DFT results

Q: What does WC give for tantalum dioxide (TaO₂) (#141)?
A: The formation energy per atom is -2.81 eV atom⁻¹.

Task: estimate the DFT (PBEsol) result for MgFeO₂ (#47) (biaxial ε∥ = +0.5%, (001) plane).
Answer: maximum spin magnetic moment on a single atom 3.373 μ_B

Q: What does PET-OMAD-S (machine-learned potential) give for TiTaAl₆ (#65) (remark: without LO-TO splitting)?
A: The maximum zone-center phonon frequency (no LO-TO splitting) is 369 1/cm.

Task: estimate the DFT-LDA result for CoPd₂NiGe₄ (#6) (at 12 GPa).
Answer: electronic DOS in a window of about ±0.2 eV centered on the Fermi energy 0.285 states/eV per atom

Task: estimate the HSE06@PBE result for SnWO₅ (#31).
Answer: calculated direct gap Eg,dir 2.839 eV

Q: What does MACE-MPA-0 (machine-learned potential) give for SnMgO2 (Pm)?
A: The formation energy per atom is -1.94 eV atom⁻¹.

Q: What does SevenNet-l3i5 (machine-learned potential) give for HfSn₂SiO₈ (#10)?
A: The cell volume per atom is 11.4 Å³/atom.

Q: What does optB88-vdW give for Li₃NbS₄ (#215) (biaxial ε∥ = +1.5%, (001) plane)?
A: The lowest zone-center optical phonon frequency (negative if imaginary) is 97.43 1/cm.

Task: estimate the DFT (PBE) result for Ga4Al3P3As4 (R3m).
Answer: average electron effective mass 0.10 mₑ

Q: What does HSE06 hybrid DFT give for a sheet of MnBi2S4 (+1% biaxial strain in its plane)?
A: The electron affinity (EA) is 4.53 eV.

Q: What does mBJ give for NaCrO2 (C2/m) (+1.5% biaxial strain in the (001) plane)?
A: The magnetization M is 0.00 μ_B/atom.

Q: What does DFT (PBE) give for Sr₂ZrTiO₆ (#38) (remark: without LO-TO splitting)?
A: The maximum zone-center phonon frequency (no LO-TO splitting) is 785 1/cm.

Q: What does r2SCAN meta-GGA give for WMo₂ (#12)?
A: The electronic DOS in a window of about ±0.2 eV centered on the Fermi energy is 0.488 states/eV per atom.

Q: What does DFT (PBE) give for Zn₂STe (#160)?
A: The bulk modulus K is 53 GPa.

Task: estimate the MACE-MPA-0 (machine-learned potential) result for RhCuAl (#69) (remark: without LO-TO splitting).
Answer: maximum zone-center phonon frequency (no LO-TO splitting) 347 1/cm

Task: estimate the DFT (PBEsol) result for HgZn₃Se₂Te₂ (#25) (under uniaxial strain of +0.5% in the [100] direction).
Answer: cell volume per atom 26.7 Å³/atom